First-principles data

| Formula | Space group | System | Functional | Magnetic moment [μB per atom] |
|---|---|---|---|---|
| V₃MoSe₂Te₆ | P3m1 | - | SCAN | 0.26 |
| Sr2MnO2Cl2 | I4/mmm | +1.6% uniaxial strain along [001], other dimensions held | HSE06 | 0.71 |